First-principles data

Task: estimate the r²SCAN result for Mn₄FeC₂ (space group C2).
Answer: formation energy 0.0 eV/atom

Q: What does r2SCAN+rVV10 give for Rb₂NaInCl₆ (space group Fm3̄m)?
A: The formation energy is -2.0 eV/atom.